Computed values

## beta-strontium monoaluminate [P63], ion: Ag, by: interstitial, directions: 1
a learned potential (on structures that it relaxed and DFT didn't) results
MLFF-predicted migration energy Em of Ag_i along the easiest route: 1.57 eV